Compound  Case  Functional  Remark  Result
N on O's site in amorphous InGaZnO4 of low density (5.53 g/cm³)  at an O site originally bonded to Ga at 1.86 Å, Zn at 1.94 Å, In at 2.32 Å, In at 2.40 Å  HSE06  a learned potential made the glass; not checked against measurements, and a related check on crystals missed; one site in one model  ε(+1/−1) − Ev 1.54 eV
bare Cu(111)  RuO4 adsorbed on a full inhibitor layer of HCOOH (bound by HCOOH → CHO2* + ½ H2; 6.7 per nm²), less one molecule per cell,, 1.48 nm² cell, gas at 10 Pa  transition-state theory on r2SCAN+rVV10  not checked against measurements; with estimated vibrations  common logarithm of the fraction of sites occupied by the intact molecule at equilibrium at 250 °C, disregarding reactions 0.0